{"compound": "ZrO2", "space_group": "P42/nmc", "method": "r2SCAN+rVV10", "theoretical minimum vertical gap between the valence and conduction bands [eV]": 4.70, "expt.": "ZrO2 (tetragonal, P42/nmc): smallest direct gap = 5.87 eV (film, nanostructure, 5 nm layers in Al2O3 nanolaminate, Al2O3 absorption subtracted, optical transmission and reflection)"}
{"compound": "alpha-GeSe", "space_group": "Pnma", "method": "derived from AMSET without the carriers' screening of phonons (r2SCAN's bands fitted to HSE06's, with spin-orbit coupling), and from the phonons' Boltzmann equation (r2SCAN+D4)", "peak n-type ZT at 300 K with the calculated lattice thermal conductivity": 0.185}
{"compound": "monoclinic Mg4W2O9", "space_group": "No. 15", "method": "r2SCAN+U with independent particles and r2SCAN+U's gap, where absorption reaches 1 per μm", "remark": "by direct transitions alone, 0.33 eV above the indirect gap", "optical absorption edge taken at α = 1 μm⁻¹ [eV]": 1.89}
{"compound": "tetragonal Ga2SiTe", "space_group": "No. 122", "method": "DD-r2SCANH with spin-orbit coupling", "lowest direct band-to-band transition energy minus band gap in DD-r2SCANH [eV]": 0.15}
{"compound": "tetragonal TaPd", "space_group": "No. 129", "method": "r2SCAN, for the best-conducting or the mean polarisation", "remark": "above a zero of ε1 at 0.93 eV that is too damped to count", "lowest plasmon energy for the electric field along the most conductive direction or averaged over directions [eV]": 13.03}
{"compound": "orthorhombic Y5As4Te", "space_group": "No. 71", "system": "start: PBEsol", "method": "G₀W₀@PBEsol", "excited-electron lifetime at 2 eV from one-shot GW on top of PBEsol [fs]": 8.5, "electron IMFP at 2 eV from PBEsol-based G0W0 [nm]": 4.3, "G0W0/PBEsol hot-hole lifetime at 2 eV [fs]": 17.2, "hole inelastic mean free path at 2 eV (G0W0 on top of PBEsol) [nm]": 5.1, "electron IMFP at 5 eV from PBEsol-based G0W0 [nm]": 1.2}
{"compound": "BaIn", "space_group": "Cmcm", "system": "(130) surface", "method": "r2SCAN+rVV10", "specific surface energy [J/m^2]": 0.62}
{"compound": "orthorhombic GaO", "space_group": "No. 44", "method": "DFT (r2SCAN)", "bulk modulus K [GPa]": 76}
{"compound": "hexagonal CaYTl", "space_group": "No. 194", "method": "DFT (r2SCAN)", "mass per unit volume [g/cm3]": 6.37, "formation energy ΔE_cp relative to the most competing phases [meV atom⁻¹]": -4, "cohesive energy [eV atom⁻¹]": 3.21, "electronic density of states at the Fermi level N(E_F) [per eV per atom]": 0.12}
{"compound": "tetragonal Sc2Ni2In", "space_group": "No. 127", "method": "r2SCAN+rVV10", "width of the photon-energy range with indefinite permittivity [eV]": 0.00, "chroma √(a*² + b*²)": 3, "L*": 78, "CIELAB a*": 2, "CIELAB b*": 2, "lowest principal plasma energy [eV]": 2.77}
{"compound": "rocksaline MgMoN2", "method": "strained cells' stresses (r2SCAN)", "longitudinal modulus M passed to AMSET [GPa]": 534}
{"compound": "tetragonal LaCdSbO", "space_group": "No. 129", "method": "hybrid DFT (HSE06)", "ΔH_f [eV atom⁻¹]": -1.83}
{"compound": "orthorhombic K2ZrSe3", "space_group": "No. 36", "method": "hybrid DFT (HSE06)", "theoretical bandgap energy [eV]": 2.27}
{"compound": "CeSiBO5", "space_group": "P31", "method": "r2SCAN+rVV10", "theoretical bandgap energy [eV]": 0.99}
{"compound": "monoclinic Li5BiO5", "space_group": "No. 12", "method": "DFT (r2SCAN)", "ΔH_f [eV atom⁻¹]": -1.77}
{"compound": "tetragonal LaRu2Ge2", "space_group": "No. 139", "method": "r2SCAN+rVV10", "net magnetization [μ_B/atom]": 0.00}